Q: What does DFT-r2SCAN give for the coherent twin boundary on (112) in Ta [Im-3m] (after sliding sideways from the ideal structure, under 2% compressive biaxial strain in the plane) (remark: not checked against measurements)?
A: The planar fault energy is 253 mJ/m².